Crystal  Space group  Case  Theory  Remark  Result
InGaAlN3  Cm  V_Ga^{×} defect (site 2 of 2), 36-atom simulation cell  GGA-PBE  doubtful  net spin moment of the cell 3 μB
Mg2GeSiN4  Pc  C_N defect (site 1 of 4), site fraction 1/16  PBE+D3  -  net spin moment of the cell 1 μB; largest spin moment on one atom 0.624 μB
Ga2SeS  P-6m2  Br_S defect, dopant: Br, 12.5%  r²SCAN  doubtful: the moment doesn't fit the electron count, so bands are partly filled on this k-mesh  net spin moment of the cell 0.778 μB; largest spin moment on one atom 0.046 μB
ScAl3N4  Pm-3m  Si_N defect (next to 6 Al), site fraction 1/16  GGA-PBEsol  -  net spin moment of the cell 1 μB; largest spin moment on one atom 0.274 μB
Si2GeSn  P-4m2  Mg_Sn defect, 12.5% Mg doping, +2% biaxial strain in the (001) plane  AM05  doubtful: the moment doesn't fit the electron count, so bands are partly filled on this k-mesh  net spin moment of the cell 0.863 μB; largest spin moment on one atom 0.043 μB
Li16Nb2N8O  R-3  C substituting for N (site 1 of 2), 1 in 8  GGA-PBE  -  net spin moment of the cell 1 μB; largest spin moment on one atom 0.275 μB
TbYGa4  P6/mmm  Y_Tb^{×} defect, 24-atom simulation cell  r²SCAN  -  net spin moment of the cell 18.24 μB; largest spin moment on one atom 6.030 μB
In4PAs2Sb  Pmm2  V_Sb^{×} defect, 32-atom simulation cell  PBEsol+D3(BJ)  doubtful  net spin moment of the cell 0.912 μB
GeSi2N4  Pm  Bi substituting for Ge (site 2 of 2), 12.5% Bi  r²SCAN  -  net spin moment of the cell 1 μB; largest spin moment on one atom 0.179 μB
HfSnS2Se2  P3m1  V_S^{×} defect (next to 3 Hf), 24-atom simulation cell  LDA  doubtful: the moment doesn't fit the electron count, so bands are partly filled on this k-mesh  net spin moment of the cell 1.021 μB; largest spin moment on one atom 0.110 μB
half-Heusler TiCoSb  F-43m  Sn substituting for Sb, 1 in 8  GGA-PBEsol  doubtful: the moment doesn't fit the electron count, so bands are partly filled on this k-mesh  net spin moment of the cell 0.630 μB; largest spin moment on one atom 0.088 μB
lanthanum yttrium oxide  P3m1  V_Y^{×} defect, 30-atom simulation cell  PW91  -  net spin moment of the cell 3 μB; largest spin moment on one atom 0.554 μB
Li2PdO2  Immm  N_O defect, site fraction 1/18  GGA-PBEsol  -  net spin moment of the cell 1 μB; largest spin moment on one atom 0.340 μB
beta-silicon nitride  P63/m  V_N^{×} defect (site 2 of 2), 28-atom simulation cell  GGA-PBE  -  net spin moment of the cell 0.999 μB; largest spin moment on one atom 0.103 μB
Sr2ZnN2  I4/mmm  Ag substituting for Zn, 1 in 5  GGA-PBE  doubtful  net spin moment of the cell 0.265 μB; largest spin moment on one atom 0.094 μB
beta-sodium disulfide  -  P_S defect, site fraction 1/16  GGA-PBE  -  net spin moment of the cell 1 μB; largest spin moment on one atom 0.224 μB
In2AlN3  P3m1  neutral In vacancy (site 1 of 2), 24-atom cell  LAK  -  net spin moment of the cell 3 μB; largest spin moment on one atom 0.578 μB
TiSiC2  Cm  As_C defect (site 8 of 8), site fraction 1/24  GGA-PBEsol  -  net spin moment of the cell 0.999 μB; largest spin moment on one atom 0.106 μB
MgScSe2I  I-4m2  Ti_Sc defect, site fraction 1/5  r²SCAN  -  net spin moment of the cell 1 μB; largest spin moment on one atom 0.884 μB
CrSiTe3  -  neutral Cr-on-Si antisite in a sheet, 30-atom cell  GGA-PBE  -  net spin moment of the cell 20 μB
In2AlP2As  P3m1  V_As^{×} defect, 24-atom simulation cell  LDA  doubtful: the moment doesn't fit the electron count, so bands are partly filled on this k-mesh  net spin moment of the cell 0.718 μB; largest spin moment on one atom 0.147 μB
ScGa2AlN4  P-42m  C_N defect, dopant: C, 12.5%  LDA  -  net spin moment of the cell 1 μB; largest spin moment on one atom 0.650 μB
3C-SiC  F-43m  Al substituting for Si, 1 in 27  TPSS  doubtful: the moment doesn't fit the electron count, so bands are partly filled on this k-mesh  net spin moment of the cell 0.778 μB; largest spin moment on one atom 0.040 μB
half-Heusler lanthanum platinum bismuthide  -  B_i^{×} defect, 24-atom simulation cell  r²SCAN  -  net spin moment of the cell 1.063 μB; largest spin moment on one atom 0.324 μB
hafnium diselenide  -  vanadium dopant on a hafnium site in a sheet, site fraction 1/12  GGA-PBEsol  doubtful: the moment doesn't fit the electron count, so bands are partly filled on this k-mesh  net spin moment of the cell 1.595 μB; largest spin moment on one atom 1.390 μB
SnSiC2  P3m1  C_i^{×} defect, 36-atom simulation cell  GGA-PBE  -  net spin moment of the cell 2 μB; largest spin moment on one atom 0.230 μB
Ge5SiN8  I-4  Cu_i^{×} defect, 28-atom simulation cell  GGA-PBE  doubtful: the moment doesn't fit the electron count, so bands are partly filled on this k-mesh  net spin moment of the cell 0.798 μB; largest spin moment on one atom 0.099 μB
HgZn3S2Se2  Amm2  Sb substituting for S (next to 4 Zn), 12.5% Sb  LDA  doubtful: a missing or small moment may come from starting with too little spin, or none  net spin moment of the cell 0.000 μB; largest spin moment on one atom 0.000 μB
aluminium tantalate  Cmmm  W_Ta defect, site fraction 1/4  vdW-DF-cx  -  net spin moment of the cell 0.997 μB; largest spin moment on one atom 0.499 μB
CaFCl  P4/nmm  neutral Cl vacancy, under +0.75% of biaxial strain in the (001) plane, 24-atom cell  HSE06@PBE  doubtful  net spin moment of the cell 1 μB
B2S2Te  I41md  Ge_B defect, site fraction 1/12  GGA-PBE  doubtful: the moment doesn't fit the electron count, so bands are partly filled on this k-mesh  net spin moment of the cell 0.754 μB; largest spin moment on one atom 0.114 μB
GaAlN2  P3m1  V_Ga^{×} defect, 36-atom simulation cell  GGA-PBEsol  doubtful: the moment doesn't fit the electron count, so bands are partly filled on this k-mesh  net spin moment of the cell 2.119 μB; largest spin moment on one atom 0.396 μB